crystal  symmetry  system  theory  remark  result  observed
V3O4  Fd-3m  (001) in-plane biaxial strain of +2.4%  GGA-PBEsol  -  volume 11 Å^3/atom  -
NaLaHf2O6  Cmmm  -  r²SCAN  -  CBM effective mass 0.90 m_e  -
CsAu3PCl  P3m1  -  GGA-PBE  -  bulk elastic modulus 11 GPa  -
Li2TaSbO6  R3  -  SevenNet-0 (machine-learned potential)  -  volume 11 Å^3/atom  -
WRuO4  P-42_1m  (001) in-plane biaxial strain of +1%  PET-OMat-S (machine-learned potential)  -  strain energy 2.911 meV per atom; avg. in-plane stress (+ = tension) 4.014 GPa  -
EuIn2As2  P63/mmc  +1% uniaxial strain along [1-100]  GGA-PBEsol  -  maximum local spin moment 6.766 μB; strain energy 0.559 meV per atom; uniaxial stress (tension positive) 0.678 GPa  -
ZrCl4 (zirconium chloride)  P2/c  uniaxial strain ε = -4.5% along [010]  PBE+D3(BJ)  -  computed minimum direct band gap 3.471 eV  -
Ge5Si3  R3m  -  LAK  -  CBM effective mass 0.19 m_e  -
Mn4PbCr3O12  Im-3  -  PBE+U  -  magnetic moment per atom 1.2 Bohr magnetons per atom  -
In2GaAlO6  R3  uniaxial strain ε = +2.25% along [0001]  HSE06@PBE  -  computed band gap E_g 3.3 eV  -
NbW2  I4/mmm  -  GGA-PBE  -  volume 17 Å^3/atom  -
Al2B4N3P3  Cm  (001) in-plane biaxial strain of -2%  PBE+D3(BJ)  -  lattice parameter along the a axis 13.74 Å; cell length b 2.815 Å; lattice constant c 8.720 Å; crystallographic density D_x 2.615 g/cm³; mean NN distance 1.633 Å; distance from phosphorus to the closest atom in its first coordination shell 1.756 Å  -
PdNb2Te6  -  2D form, strained +1.5% along both in-plane axes  GGA-PBEsol  -  workfunction 4.7 eV  -
HfTaC2  P4/mmm  -  GGA-PBEsol  -  volume 12 Å^3/atom  -
SnGeSi2O8  Immm  -  GGA-PBE  -  ΔE_f -2.0 eV atom⁻¹  -
Ge2ZrTiO6  R3m  uniaxial strain ε = -1.2% along [0001]  GGA-PBEsol  -  lattice parameter along the a axis 5.646 Å; lattice constant c 14.09 Å; crystallographic density D_x 4.870 g/cm³; mean NN distance 1.945 Å; distance from zirconium to the closest atom in its first coordination shell 1.981 Å; maximum first-shell bond length around zirconium 2.224 Å  -
WSi2 (tungsten silicide)  Fm-3m  -  r²SCAN  doubtful  Fermi velocity averaged over the Fermi surface 5.081 10⁵ m/s  -
10H-SiC  P3m1  +1% uniaxial strain along [1-100]  GFN1-xTB (tight binding)  -  strain energy 1.229 meV per atom; uniaxial stress (tension positive) 3.487 GPa  -
InAlSb2  P-4m2  +1% strain along the [100] axis, no transverse cell relaxation  GGA-PBEsol  -  CBM effective mass 0.03 m_e  -
HfTi3S8  Cm  -  PBE+U  -  CBM effective mass 0.94 m_e  -
MgZrO3 (magnesium zirconium trioxide)  P4mm  -  GW (G0W0 from PBE)  -  computed band gap E_g 3.6 eV  -
TaSiC2  Pm  -2.25% uniaxial strain along [001], other dimensions held  rev-vdW-DF2  -  electronic density of states near the Fermi level (within about 0.4 eV) 0.331 states/eV per atom  -
NbCoSi  P-62m  -  r²SCAN  -  electronic density of states near the Fermi level (within about 0.2 eV) 0.753 states/eV per atom  -
In (indium metal)  I4/mmm  -  rev-vdW-DF2  -  electronic density of states near the Fermi level (within about 0.2 eV) 0.454 states/eV per atom; Fermi velocity averaged over the Fermi surface 14.31 10⁵ m/s  -
CrNbO4  I-4m2  +0.5% biaxial strain in the (110) plane  LDA+U  -  magnetic moment per atom 0.5 Bohr magnetons per atom  -
K2AgI3  P-3m1  -  GGA-PBEsol  -  CBM effective mass 0.28 m_e  -
Mo2SeTe3  -  2D form, -1% uniaxial strain along the shortest lattice vector  r²SCAN  -  computed minimum direct band gap 1.256 eV  -
Sn4S5Se3  -  2D form, uniaxially strained in-plane by +1%, normal to a shortest lattice vector  HSEsol  doubtful  conduction band minimum below the vacuum level 5.0 eV  -
Mg2CdZnO4  P4/mmm  (001) in-plane biaxial strain of +3%  GGA-PBEsol  -  lattice parameter along the a axis 4.532 Å; lattice constant c 4.293 Å; crystallographic density D_x 5.467 g/cm³; mean NN distance 2.147 Å; distance from magnesium to the closest atom in its first coordination shell 2.147 Å; maximum first-shell bond length around magnesium 2.266 Å  -
Ru3NiSi8  Cmmm  -  PET-OMat-S (machine-learned potential)  -  bulk elastic modulus 162 GPa  -
Sc2GeSiO7  C2/m  C2/m configuration, 0% heteroatomic pairs  SevenNet-0+D3(BJ) (machine-learned potential)  -  volume 12 Å^3/atom  -
2H-stannic sulfide  -  uniaxial strain ε = -2% along [11-20]  HSE06@PBE  -  computed minimum direct band gap 2.683 eV  unstrained SnS2 (CdI2 type, P-3m1): smallest direct gap 2.88 eV (single crystal, forbidden direct transitions, optical absorption)